[MACE-MPA-0 (machine-learned potential)] W2SeTe3, neutral Te-on-Se antisite defect in a sheet, 36-atom supercell, referenced to the pure elements: E_form = 0.57 eV
[MS-PBEl] In2GaP2As (space group Pm, No. 6), neutral vacant P site (site 4 of 4), 24-atom supercell, referenced to the pure elements (remark: doubtful: it includes the strain energy of another functional's geometry): E_form = 2.53 eV
[LAK] TiPtS2Se2 (space group Pm, No. 6), neutral interstitial Li, 24-atom supercell, referenced to the pure elements (remark: doubtful: it includes the strain energy of another functional's geometry): E_form = -1.23 eV
[OFR2] Rh3Sn7 (space group Im-3m, No. 229), neutral Rh-on-Sn antisite defect (7-fold site), in the rhodium-rich limit, using a cell of 40 atoms (remark: doubtful: it includes the strain energy of another functional's geometry): E_form = -0.27 eV
[LDA] Ca2ScPt7P3 (space group I-4m2, No. 119), neutral vacant P site (4-fold site), 26-atom supercell, referenced to the pure elements (remark: doubtful: it includes the strain energy of another functional's geometry): E_form = 3.89 eV
[MS1] Sr4Ti4O11 (space group Pmm2), neutral Sr vacancy (site 1 of 4), 38-atom cell, from the pure elements (remark: doubtful: it includes the strain energy of another functional's geometry): E_form = 2.76 eV
[r2SCAN] Zr4InGe (space group P4/mcc), neutral Zr vacancy, 24-atom cell, from the pure elements: E_form = 3.34 eV
[r2SCAN] GdSF (space group P4/nmm, No. 129), neutral F self-interstitial, 24-atom supercell, referenced to the pure elements (remark: doubtful: the cell isn't fully relaxed): E_form = -0.18 eV